| compound | symmetry | system | theory | remark | result | experiment |
|---|---|---|---|---|---|---|
| hexagonal TaNbPd$_{6}$ | P-6m2 | +1% (11-20) biaxial strain | BEEF-vdW | - | density of states within about 0.2 eV of the Fermi level 0.524 states/eV per atom | - |
| rhombohedral Co$_{3}$Ga$_{2}$Al$_{2}$ | R-3m | - | MS2 | - | density of states within about 0.2 eV of the Fermi level 0.728 states/eV per atom | - |
| tetragonal Pt$_{5}$PbGe | P4/mmm | - | DFT (LDA) | - | density of states within about 0.2 eV of the Fermi level 0.142 states/eV per atom; shear modulus (Hill average) 66.79 GPa; Young's modulus (Hill average) 182.1 GPa; elastic constant C11 292.2 GPa; elastic constant C12 207.2 GPa; elastic constant C13 176.1 GPa | - |
| tetragonal TiPd$_{2}$NiGe$_{2}$ | P-4m2 | - | DFT-PBEsol | - | density of states within about 0.2 eV of the Fermi level 1.057 states/eV per atom | - |
| orthorhombic LaGaAsBi | C222$_{1}$ | - | DFT-PBEsol | - | density of states within about 0.2 eV of the Fermi level 0.092 states/eV per atom | - |
| tetragonal MnInAl$_{2}$ | I4/mmm | - | DFT-HSE06 | - | density of states within about 0.2 eV of the Fermi level 0.398 states/eV per atom; spin polarisation near the Fermi level -22.72 %; largest spin moment on one atom 4.273 μB | - |
| hexagonal Fe$_{6}$CoNi | P-6m2 | - | SCAN | - | density of states within about 0.2 eV of the Fermi level 1.045 states/eV per atom; largest spin moment on one atom 2.778 μB | - |
| cubic CaLi$_{2}$Ga | Fm-3m | - | TM | - | density of states within about 0.2 eV of the Fermi level 0.696 states/eV per atom; mean Fermi velocity 3.712 10⁵ m/s | - |
| Bi-I | - | +2% (10-10) biaxial strain | TASK | - | density of states within about 0.2 eV of the Fermi level 0.048 states/eV per atom | - |
| rhombohedral LaYSbBi | R3m | under uniaxial strain of -1% in the [11-20] direction | BEEF-vdW | - | density of states within about 0.2 eV of the Fermi level 0.149 states/eV per atom | - |
| trigonal Pr$_{2}$O$_{2}$Te | P-3m1 | - | DFT-r2SCAN | doubtful: the cell isn't fully relaxed | density of states within about 0.2 eV of the Fermi level 1.661 states/eV per atom; spin polarisation near the Fermi level 99.95 %; largest spin moment on one atom 1.910 μB | - |
| hexagonal Zr$_{5}$Ta | P-62m | - | DFT-HSE06 | - | density of states within about 0.2 eV of the Fermi level 0.965 states/eV per atom | - |
| tetragonal Sr$_{3}$Ga | P4/mmm | - | DFT-HSE06 | - | density of states within about 0.2 eV of the Fermi level 0.604 states/eV per atom; shear modulus (Hill average) 11.63 GPa; Young's modulus (Hill average) 28.53 GPa; elastic constant C11 33.65 GPa; elastic constant C12 10.68 GPa; elastic constant C13 11.03 GPa | - |
| Ta4AlW5 | P4/mmm | +1.2% biaxial strain in the (100) plane | DFT-HSE06 | - | density of states within about 0.2 eV of the Fermi level 0.579 states/eV per atom; energy relative to the unstrained cell 4.884 meV/atom; mean in-plane stress, positive in tension 3.721 GPa | - |
| tetragonal UAsTe | P4/nmm | +1.5% (001) biaxial strain | DFT-HSE06 | - | density of states within about 0.2 eV of the Fermi level 0.342 states/eV per atom; spin polarisation near the Fermi level 42.49 %; largest spin moment on one atom 2.070 μB; energy relative to the unstrained cell 9.955 meV/atom; mean in-plane stress, positive in tension 2.015 GPa | unstrained UAsTe (UGeTe type, I4/mmm): ordered moment 1.6 μB (for U) |
| tetragonal MgMnSi | P4/nmm | under uniaxial strain of -1.2% in the [001] direction | rVV10 | - | density of states within about 0.2 eV of the Fermi level 0.562 states/eV per atom; spin polarisation near the Fermi level -12.39 %; largest spin moment on one atom 1.791 μB; magnetocrystalline anisotropy (positive for an easy axis) 0.076 meV/atom; magnetocrystalline anisotropy per volume (positive for an easy axis) 0.792 MJ/m³; orbital moment of the most magnetic element 0.032 μB | - |
| tetragonal NaFeP | P4/nmm | at p = 1.5 GPa | r2SCAN-L | - | density of states within about 0.2 eV of the Fermi level 0.410 states/eV per atom | - |
| monoclinic MnVSe$_{3}$ | P2$_{1}$/m | +1.5% (001) biaxial strain | DFT (LDA) | - | density of states within about 0.2 eV of the Fermi level 0.743 states/eV per atom; largest spin moment on one atom 3.329 μB | - |
| Ta2NbB4 | Immm | - | DFT-HSE06 | - | density of states within about 0.2 eV of the Fermi level 0.222 states/eV per atom | - |
| PdTe | P63mc | - | optB88-vdW | - | density of states within about 0.2 eV of the Fermi level 0.950 states/eV per atom; energy relative to the P63/mmc structure 242.3 meV/atom | - |
| cubic MgHfNi$_{4}$ | F-43m | -3.6% (001) biaxial strain | OFR2 | - | density of states within about 0.2 eV of the Fermi level 0.638 states/eV per atom; energy relative to the unstrained cell 28.65 meV/atom; mean in-plane stress, positive in tension -10.43 GPa | - |
| Rb | I4/mmm | - | DFT-PBEsol | - | density of states within about 0.2 eV of the Fermi level 0.890 states/eV per atom; mean Fermi velocity 7.334 10⁵ m/s; shear modulus (Hill average) 0.96 GPa; Young's modulus (Hill average) 2.61 GPa; energy relative to the bcc structure -0.22 meV/atom; Poisson's ratio (Hill average) 0.355 | Rb (bcc, Im-3m): shear modulus 0.91 GPa (298 K, annealed), Young's modulus 2.35 GPa, Poisson's ratio 0.29 |
| tetragonal CuCdGe$_{2}$As$_{4}$ | I-4 | +2.4% (001) biaxial strain, out-of-plane dimension fixed | WC | doubtful: the average over energy may be far from the value at the Fermi level itself, and can even change the other way | density of states within about 0.2 eV of the Fermi level 0.490 states/eV per atom | - |
| Sc2FeAlC | P4/mmm | at 12 GPa | DFT-r2SCAN | - | density of states within about 0.2 eV of the Fermi level 0.447 states/eV per atom | - |